First-principles data

1. low-density a-InGaZnO₄ (ρ = 5.53 g/cm³), O atom (bonded to 1 In, 1 Ga and 1 Zn; 2.96 Å from the defect) at interstitial H (charge -1; as H on metal; nearest metals Zn at 1.7 Å, In at 1.9 Å, Ga at 3.1 Å, Ga at 3.4 Å and Zn at 3.4 Å): DFT (r2SCAN) (remark: such values missed their lab check; a learned potential made the glass; usually not the lowest form at this charge) ¹⁷O quadrupolar coupling constant C_Q 5.34 MHz, quadrupolar asymmetry 0.56